Computed values

[DFT (PBEsol)] triclinic Ce4H(NH2)3N4 (P1, no. 1): V/N = 10.7 Å³/atom